compound, space group, theory, remark, result
tetragonal Au4Ag4Sn, I4/mmm, PET-OMat-S (machine-learned potential), -, lowest optical phonon at the zone centre (negative if imaginary) 42.93 cm⁻¹
rhombohedral Hf2PtNiSi2, R3m, PET-OMat-S+D3(BJ) (machine-learned potential), -, lowest optical phonon at the zone centre (negative if imaginary) 93.96 cm⁻¹
tetragonal CoNi2Zn, P4/mmm, DFT (PBEsol), -, lowest optical phonon at the zone centre (negative if imaginary) 146.8 cm⁻¹
tetragonal Ba2TiSe4, I4/mmm, DFT (PBEsol), -, lowest optical phonon at the zone centre (negative if imaginary) -44.29 cm⁻¹
cubic TiNb2Sn, F-43m, DFT (PBEsol), -, lowest optical phonon at the zone centre (negative if imaginary) 156.5 cm⁻¹
tetragonal TiNi2Si3, I4/mmm, PET-OMat-S (machine-learned potential), -, lowest optical phonon at the zone centre (negative if imaginary) 93.74 cm⁻¹
orthorhombic Ti3Ge, Cmcm, DFT (PBEsol), -, lowest optical phonon at the zone centre (negative if imaginary) 133.2 cm⁻¹
Na2LiCoH6, Fm-3m, DFT (PBEsol), -, lowest optical phonon at the zone centre (negative if imaginary) 180.1 cm⁻¹; mean electronic relative permittivity 4.264; long-wavelength refractive index (mean over directions) 2.065; birefringence (extraordinary less ordinary index) 0.000
Ta5Rh4Pd, P4/mmm, PET-OMat-S (machine-learned potential), -, lowest optical phonon at the zone centre (negative if imaginary) 42.98 cm⁻¹
tetragonal Ca8Y, I4/mmm, DFT (PBEsol), -, lowest optical phonon at the zone centre (negative if imaginary) 88.85 cm⁻¹
monoclinic Hg3S2Te, Cc, Stillinger-Weber (force field), -, lowest optical phonon at the zone centre (negative if imaginary) 43.94 cm⁻¹
LaIrO4, P21/c, MACE-MPA-0 (machine-learned potential), -, lowest optical phonon at the zone centre (negative if imaginary) 40.72 cm⁻¹
Hf2InB2, Cmmm, DFT (PBEsol), -, lowest optical phonon at the zone centre (negative if imaginary) 105.5 cm⁻¹
Rh4CuAl5, P4/mmm, DFT (PBEsol), -, lowest optical phonon at the zone centre (negative if imaginary) 78.65 cm⁻¹
tetragonal Mg4Ag3, I4/mmm, MACE-MPA-0 (machine-learned potential), -, lowest optical phonon at the zone centre (negative if imaginary) 61.08 cm⁻¹
trigonal RbLiSnF6, P312, DFT (PBEsol), -, lowest optical phonon at the zone centre (negative if imaginary) 63.39 cm⁻¹
tetragonal WPt2Ni, I4/mmm, DFT (PBEsol), -, lowest optical phonon at the zone centre (negative if imaginary) 119.4 cm⁻¹
CoNi2Al2, I4/mmm, EAM (force field), doubtful: it relaxed to a cell whose proportions differ from the given one's by over 8%, lowest optical phonon at the zone centre (negative if imaginary) 169.6 cm⁻¹
trigonal ordered Cs0.5Na2.5Bi, P3m1, DFT (PBEsol), -, lowest optical phonon at the zone centre (negative if imaginary) 25.24 cm⁻¹
BaLaAu4, I-4m2, DFT (PBEsol), -, lowest optical phonon at the zone centre (negative if imaginary) 24.00 cm⁻¹
orthorhombic BaSrZnP2, Cmc21, PET-MAD-S 1.6 (machine-learned potential), -, lowest optical phonon at the zone centre (negative if imaginary) 65.57 cm⁻¹
tetragonal ScMn2Ga4, I4/mmm, MACE-MPA-0 (machine-learned potential), -, lowest optical phonon at the zone centre (negative if imaginary) 88.07 cm⁻¹
triclinic Hf2Zr2C3, P-1, DFT (PBEsol), doubtful: it relaxed to a cell whose proportions differ from the given one's by over 8%, lowest optical phonon at the zone centre (negative if imaginary) 140.7 cm⁻¹
ZrCuGa, F-43m, PET-OMAD-S (machine-learned potential), -, lowest optical phonon at the zone centre (negative if imaginary) 190.7 cm⁻¹
PdWP2, P63/mmc, DFT (PBEsol), -, lowest optical phonon at the zone centre (negative if imaginary) 73.10 cm⁻¹
Ba3Cu2Si4, C2/m, PET-OMat-S (machine-learned potential), -, lowest optical phonon at the zone centre (negative if imaginary) 65.24 cm⁻¹
TiTaNbMo6, Fmm2, DFT (PBEsol), -, lowest optical phonon at the zone centre (negative if imaginary) 135.8 cm⁻¹
tetragonal CaPdAuGa2, P4/nmm, DFT (PBEsol), -, lowest optical phonon at the zone centre (negative if imaginary) 47.99 cm⁻¹
tetragonal Rh2InSn, I4/mmm, WC, -, lowest optical phonon at the zone centre (negative if imaginary) 83.68 cm⁻¹
La4AuBr5, C2/m, DFT (PBEsol), -, lowest optical phonon at the zone centre (negative if imaginary) 32.69 cm⁻¹
tetragonal Ba5Ag, P4/mmm, MACE-MPA-0 (machine-learned potential), -, lowest optical phonon at the zone centre (negative if imaginary) 23.07 cm⁻¹
trigonal RbGeSbBr6, P312, DFT (PBEsol), -, lowest optical phonon at the zone centre (negative if imaginary) 13.98 cm⁻¹